| compound | symmetry | functional | computed energy gap [eV] |
|---|---|---|---|
| monoclinic Ba<sub>3</sub>EuIr<sub>2</sub>O<sub>9</sub> | C2/c, monoclinic | HSE06 | 0.3 |
| tetragonal MgTaPt<sub>2</sub> | P4/mmm, tetragonal | r²SCAN | 0.0 |
| monoclinic K<sub>6</sub>Cd<sub>2</sub>O<sub>5</sub> | Cm, monoclinic | HSE06 | 2.4 |
| monoclinic Li<sub>5</sub>BiSi<sub>2</sub>O<sub>8</sub> | C2, monoclinic | r²SCAN | 3.1 |